Simulation summary

Within ωB97X-D3(BJ), the transition state for the gas-phase ligand-exchange reaction HfF4 + BCl3 → HfClF3 + BCl2F (step 1 of 2 along the singlet reaction coordinate) is found to have a length of the Hf–F bond that is cleaved in the reaction of 1.97 angstrom, a MBO(Hf–F) for the bond broken during the reaction of 0.75, a length of the B–Cl bond that is cleaved in the reaction of 1.82 angstrom, a MBO(B–Cl) for the bond broken during the reaction of 1.05, a Hf-Cl internuclear distance for the bond formed in going from reactants to products of 2.79 angstrom and a Mayer bond order of the Hf–Cl bond formed in the reaction of 0.28.
Within r2SCAN+rVV10, W_6 cluster on the clean α-MoO3(010) surface (most stable cluster geometry obtained, surface reaction not included) (remark: this method missed its lab check; may include a change of the surface itself; an atom lies within the surface; includes a change of depth between the clusters; a larger cell may hold a lower, longer shape; rests on an intact structure that is metastable against reacting with the surface) is found to have a reaction energy for dissociation into adsorbed fragments of 4 and 2 atoms of -1.59 eV.
Within PBEsol (partly with r2SCAN force constants) + T-matrix and Boltzmann transport, Cr_Hf in baddeleyite-type HfO2 (1 × 10^20 defects per cm^3, each with charge -1 and 3 unpaired electrons, no phonon scattering by free carriers) (remark: the same calculation in r2SCAN missed its lab check on dopants that give free carriers; the defect's scattering is probably a little low; leaves out scattering by the defect's spin or reorientation; the host's anharmonic force constants fit less well than usual) is found to have an average phonon-defect scattering rate at 1.5 THz of 1.6 ns⁻¹, an average phonon-defect scattering rate at 2 THz of 5.1 ns⁻¹, an average phonon-defect scattering rate at 3 THz of 30 ns⁻¹, an average phonon-defect scattering rate at 4 THz of 57 ns⁻¹, an average phonon-defect scattering rate at 6 THz of 63 ns⁻¹ and an average phonon-defect scattering rate at 8 THz of 110 ns⁻¹.
The reaction O-Sn(NMe2)3* + H2O2 → O-Sn(NMe2)2(OOH)* + HNMe2 (co-reactant's ligand exchange; following O-H* + Sn(NMe2)4 → O-Sn(NMe2)3* + HNMe2; the grafted Sn is bonded to one O of the surface) on OH-terminated α-cristobalite SiO2(101) with 4.9 OH nm⁻² as single silanols (1.63 nm² supercell) was studied in rev-vdW-DF2//r2SCAN+rVV10 (remark: not checked against measurements), where its binding energy of the reactant to the surface (negative if bound) equals -0.90 eV, its energy of the separated products relative to the separated reactants equals -0.27 eV, its final-state energy with the by-product desorbed, referenced to the isolated reactants (best site found) equals -0.40 eV, its ΔE_rxn from separated reactants to products still adsorbed on the surface equals -1.12 eV and its volatile by-product desorption energy equals 0.86 eV.
Within r2SCAN+rVV10, polar orthorhombic (Pca21) ZrO2 with uncompensated vacancies on 1.56% of the O sites ((001) film at +2% biaxial strain, Zr32O63 cell, uniform polarization reversal through the tetragonal structure) is found to have a mean anion travel with respect to the cation sublattice of 0.551 angstrom and a path-averaged Z* per anion of -1.89 e.
Within r2SCAN, an H atom (neighbours In at 1.74 Å (which has 4 O); nearest O at 2.71 and 2.75 Å) at an O vacancy with one H 2.5 Å away (charge -1; as H on metal; the missing O was bonded to 3 In and 1 Ga; the metals nearest to the vacant site are Ga at 1.6 Å, In at 2.1 Å, In at 2.2 Å, In at 2.4 Å and In at 3.6 Å) in amorphous oxide with a metal composition of In:Ga:Zn = 10:1:1 (remark: such values missed their lab check, which had only other elements; a learned potential made the glass; the structure isn't a minimum in HSE06; metals trap two of the electrons, and in HSE06 such forms are almost never as stable as charge +1) is found to have a ²H NMR quadrupolar coupling parameter C_Q of 0.057 MHz and a quadrupole asymmetry parameter η of 0.02.
the product complex for the gas-phase abstraction reaction NiCl2 + SiCl3 → NiCl + SiCl4 (spin-1/2 state) was studied in r2SCAN-D4//ωB97X-D3(BJ) (remark: not checked against measurements), where its relative enthalpy ΔH at 298 K (isolated reactants taken as zero) equals -158.0 kJ/mol.
Helium hopping between interstitial positions in Mo3Si in Pm-3n was studied in r2SCAN (remark: not checked against measurements), where its migration energy for three-dimensional diffusion excluding zero-point energy equals 0.26 eV and its zero-point-corrected energy barrier to three-dimensional migration equals 0.25 eV.
ZrO2 in P42/nmc (tetragonal phase, pulled along [100] with every other stress component zero) was studied in r2SCAN, where its volume change at 1% tensile strain equals 0.3 %.
C diffusion along the coincidence interface of Rh(111) with two sheets of graphene (13:16 coincidence cell, 13.9° rotation, graphene strained -1.6% and -1.6%) was studied in rev-vdW-DF2 (remark: the same calculation in r2SCAN missed its lab check; an idealized interface), where its Q = E_f + Em along [-101] (E_f = 0 if no defect must form) equals 0.82 eV, its Q = E_f + Em along [1-21] (E_f = 0 if no defect must form) equals 0.82 eV, its minimum activation energy over directions, referenced to bulk diffusion equals -0.83 eV and its ΔQ + E_seg for the direction of lowest activation energy, with ΔQ = Qgb − Q_bulk equals -1.24 eV.
Within r2SCAN on r2SCAN+rVV10 geometries, the reaction Si-O + H2 → Si-H + H-O of one molecule with one Si-O bond in borosilicate glass with four B to 15 Si (modelled as Si30B8O72) (at one 1.62 Å bond picked as typical, with the attacked Si bonded to 4 O, and the leaving O to 2 Si at an angle of 136° to the bond) (remark: not checked against measurements; the glass is a bond-switching model) is found to have an initial-state energy (molecule next to the bond) referenced to the free gas and the bare glass of 0.16 eV.
Within DD-RSH-CAM, Be_In in zincblende InSb in F-43m (remark: this method missed its lab check) is found to have a most positive thermodynamically stable charge state of 0.00 e and a lowest stable charge state of -1 e.
The etch step H(g) → H (on the site's own Ge), with the surface's Ge-Si and Ge-Cl parted, and Si-Cl formed (the first reaction of H• near the Ge-Si back bond of (*Si)GeCl3; once the site has reacted with 2 Cl2) on Si0.5Ge0.5(100)(2×1) with one Cl per dimer atom (Ge site, starting bonds (Å): Cl 2.17, Cl 2.17, Cl 2.17, Si 2.52, cell 1.22 nm²) was studied in rev-vdW-DF2//r2SCAN+rVV10 (remark: r2SCAN+rVV10 missed its lab check on barriers; another bond may react more easily; includes the strain of a crowded layer; its electronic state is in doubt; one random arrangement of the alloy; semilocal DFT tends to lower or remove radicals' barriers; the path was followed in a higher electronic state), where its reverse activation energy equals 1.92 eV.
A freestanding nanowire (growth direction [110], diameter 0.61 nm) of Ni in Fm-3m (longitudinal transport at 300 K, 7 atoms per period) was studied in RPBE on rescaled PBEsol geometries (remark: not checked against measurements), where its ballistic Landauer conductance equals 7.91 G₀, its ballistic electrical conductance divided by cross-section area equals 1.96 ×10¹⁵ S/m², its ballistic conductance per unit area normalised by its bulk value equals 1.13, its ratio of electrical conductivity to that of the bulk for a common constant relaxation time equals 1.14 and its G↑/(G↑ + G↓) in the ballistic limit (↑ = majority spin) equals 32 %.
[Ti(C2H3O3)(OH)(H2O)4]2+ in water (octahedral, singlet, ligand bound by 1 alcohol O, protonated at carboxyl O; ligand, in any protonation state: glycolate) was studied in B3LYP-D4/C-PCM with 12 explicit outer waters, where its mean Ti–O bond length (alcohol O of the ligand) equals 1.794 angstrom, its average Ti–O distance to the hydroxo ligands equals 1.776 angstrom, its mean Ti–O(H2O) bond length equals 2.092 angstrom, its number of solute–outer water hydrogen bonds with the solute as donor equals 9 and its number of H-bonds accepted by the solute from the outer waters equals 1.
Within optB86b-vdW on r2SCAN geometries, lanthanum hopping between interstitial positions in Ta4N5 in I4/m (remark: not checked against measurements; a lower path may be missing) is found to have an Em along [001] of 5.19 eV, an upper-bound activation energy for migration in three dimensions of 5.19 eV and a formation energy of the highest transition state for La migration, referenced to bulk La of 7.57 eV.
Sr_Al in ordered Ga0.25Al0.75P in P-43m (chemically ordered alloy) was studied in HSE06 (remark: not checked against measurements), where its no-phonon line energy for electron trapping by the defect in charge state 0 equals 1.63 eV, its reorganization energy for electron capture by the q = 0 defect equals 0.25 eV, its mean phonon energy ħω for electron capture at q = 0 equals 33 meV, its classical ΔEb for nonradiative electron capture at charge 0 equals 1.93 eV, its free-to-bound emission peak (radiative electron capture, initial q = 0) equals 1.38 eV and its photoluminescence linewidth at room temperature for recombination of a conduction-band electron with the defect in charge state 0 equals 0.28 eV.
free-standing graphene with a 16-atom hole (four rings, fused as in pyrene) whose 10 rim atoms each carry one F (in a periodic sheet of 122 atoms) was studied in rev-vdW-DF2 on r2SCAN+rVV10 geometries (remark: the spin state depends on the k-mesh), where its M_tot (spin) equals 0.00 Bohr magnetons.
Within r2SCAN+rVV10, a surface S atom (bonded to 3 Zn, and to Mo of the adsorbate; 0.2 Å below the adsorbate-free surface's top heavy atom) beside intact adsorbed MoO2Cl2 on bare zinc-blende ZnS(110) (surface concentration Γ = 0.82 nm⁻²) is found to have a min. S-Zn bond distance of 2.30 angstrom, a largest bond length d(S–Zn) of 2.36 angstrom and a S–Mo bond length to the adsorbate of 2.67 angstrom.
the bond scission step NiCl2* → NiCl* + Cl* on the Ni/Si-terminated (111) facet of NiSi at an initial coverage of 2.6 H* per nm² (surface cell area 1.16 nm²) was studied in rev-vdW-DF2 (remark: this method puts whole depositions too far uphill; the layer rearranges into a higher form than its reference, and a lower one may exist; it may split as it lands), where its reaction energy at infinite separation of the adsorbed species equals -0.20 eV.
TS2 for the aqueous HF cleavage of the Sn-N bond in the Sn(OH)3-NHSn(OH)3 cluster modelling an oxidized Sn nitride surface (3 further explicit waters, etchant at 1 mol/L, a path on which the metal first binds the new group; at this point: Sn-N breaks and H transfer) was studied in ωB97M-V/SMD//B3LYP-D4, where its Sn–N(leaving group) Wiberg bond index equals 0.06, its net atomic charge of the tin centre from intrinsic atomic orbitals equals 1.99 e and its leaving-nitrogen IAO charge equals -0.99 e.
a wurtzite Al0.86Sc0.14N(0001) thin-film capacitor with its top and bottom Ta(111) electrodes shorted together (8 cation planes thick, ordered alloy with zigzag chains of the rarer cation, bcc Ta strained to fit the film, abrupt single-domain model, at the interface that the polarization points away from) was studied in r2SCAN+rVV10 (remark: not checked against measurements; an electrode reconstructed), where its interlayer spacing between the last cation layer of the film and the first electrode layer equals 2.47 angstrom, its intralayer buckling of the electrode's 1st layer equals 0.06 angstrom, its area-normalized Bader charge of the adjacent half-electrode equals 3.70 e/nm², its mean QTAIM charge of the outermost N atoms in the film equals -2.15 e and its furthest extent of the film's nitrogen beyond its last cation layer towards the electrode equals 0.82 angstrom.
Within optB88-vdW//rev-vdW-DF2, BH3(ads) → BH2(ads) + H(ads) on Ir(111) at a Cl precoverage of 7.8 nm⁻² (surface cell area 1.03 nm²) (remark: the same calculation in rev-vdW-DF2 missed its lab check on clean surfaces' barriers; the search may have missed a lower arrangement of the layer; any barrier to entering the layer is left out; the saddle is mainly another motion than the bond's breaking; further bonds break past the saddle) is found to have an Ea,app (from the gas-phase reactant) of -1.53 eV.
An O atom (bonded to 1 In and 2 Ga; 3.38 Å from the defect) at an O vacancy (charge +2; the missing O was bonded to 2 Ga and 1 Zn; nearest metals Zn at 2.1 Å, Ga at 2.4 Å, Zn at 2.9 Å, Ga at 2.9 Å and In at 3.1 Å) in a-InGaZnO4 was studied in r2SCAN (remark: not checked against measurements; a learned potential made the glass; without the cell's charged background, about 0.2 eV higher per unit of positive charge; with the core hole its sign may differ), where its initial-state O 1s binding energy relative to the average for oxygen in the defect-free film equals 0.45 eV and its defect-induced initial-state shift in the O 1s binding energy of the same atom equals 0.16 eV.
La on Al's site next to a vacancy of O in α-Al2O3 in R-3c (net spin 1 μB at charge +1 and 0 μB at charge 0) was studied in HISS (remark: such values missed their lab check), where its photoluminescence linewidth at 0 K for recombination of a conduction-band electron with the defect in charge state +1 equals 0.71 eV and its photoluminescence linewidth at 0 K for recombination of a valence-band hole with the defect in charge state 0 equals 0.73 eV.
Within LC-ωPBE-D3(BJ)/SMD//B3LYP-D4, Si–Ge bond cleavage in Si(GeH3)(OH)2-GeH3 (a cluster model of SiGe) by HF in aqueous solution (+1 explicit H2O, [etchant] = 1 M, associative route) (remark: this method missed its lab check) is found to have a Gibbs free energy of association of the separated reactants into the reactant complex at 25 °C of 23.2 kJ/mol, a ΔG(separated reactants → TS1) for Si-F formation with 2 H transfers at 25 °C of 84.4 kJ/mol, a relative Gibbs energy of the intermediate adduct (25 °C, separated reactants taken as zero) of 58.8 kJ/mol, a Gibbs free energy ΔG at 25 °C of the second transition state, in which the Si–Ge bond breaks and H is transferred, referenced to infinitely separated reactants of 93.8 kJ/mol and a ΔG of the product complex vs. separated reactants (25 °C) of -94.0 kJ/mol.
Within HSE06, Cd on Mg's site in MgO in Fm-3m (net spin 1 μB at charge +1 and 0 μB at charge 0) (remark: such barriers missed their lab check, and real ones can be far lower) is found to have a height of the crossing point above the initial-state minimum in the configuration coordinate diagram, hole capture at q = 0 of 0.08 eV.
Within PBEsol on r2SCAN geometries, vacancy-mediated migration of rhenium in TaN in P-62m (substitutional on the Ta site, paired with V_Ta) (remark: not checked against measurements; may not be converged with the cell's size) is found to have a binding energy of the solute–vacancy pair (positive values mean binding) of 0.67 eV.
CHNC adsorbed on the Pt(111) surface was studied in rev-vdW-DF2 (remark: this method missed its lab check), where its energy of formation from CH4(g), NH3(g) and H2(g) equals 3.62 eV.
Within r2SCAN+rVV10, a wurtzite Al0.67Sc0.33N(0001) film sandwiched between Ti-terminated TiN(111) electrodes under short-circuit conditions (8 cation planes thick, ordered alloy with zigzag chains of the rarer cation, rock-salt TiN strained to fit the film, single domain, with Y in place of all the outermost cations at its top interface, polarized toward the top interface) (remark: not checked against measurements; the electrode is strained by up to 5.6%; an interface reacted) is found to have a change in the top electron barrier on going from the stoichiometric to the off-stoichiometric interface of -0.73 eV.
Sn_i in α-quartz GeO2 in P3121 (most stable configuration on the diffusion path) was studied in PBEsol (remark: not checked against measurements), where its min eig(Pij), elastic dipole tensor, q = +2, EF − E_VBM = 0 (positive for expansion) equals 0.8 eV, its median eigenvalue of Pij for q = +2 and EF = Ev (positive = lattice expansion) equals 5.4 eV and its P1 in the +2 charge state for EF = Ev (elastic dipole principal values ordered P1 ≥ P2 ≥ P3, positive for dilatation of the crystal) equals 12.1 eV.
Within HSE06 ΔSCF on r2SCAN+rVV10 geometries, a surface Si atom (bonded to 3 N, and to O of the adsorbate; 0.3 Å below the adsorbate-free surface's top heavy atom; Si-N 1.62 to 1.80 Å, Si-adsorbate O 1.71 Å) beside intact adsorbed Mo(CO)6 on pristine β-Si3N4(0001) (surface concentration Γ = 0.67 nm⁻²) (remark: its lab check passed, but had no case like this; the surface is metastable, as it has a lower form; at best metastable, as a reacted form is lower) is found to have a BE(Si 2p3/2) relative to E_vac of the surface prior to adsorption (single-line experimental calibration) of 106.78 eV and a Si 2p3/2 binding energy shift relative to the substrate peak of -0.03 eV.